2H-WS2 [P63/mmc], Pb on W's site by r²SCAN+rVV10 (remark: this charge state isn't settled) -> minimum Pb–S interatomic distance in charge state 0 2.57 angstrom, off-centre displacement of the Pb atom at charge 0 0.07 angstrom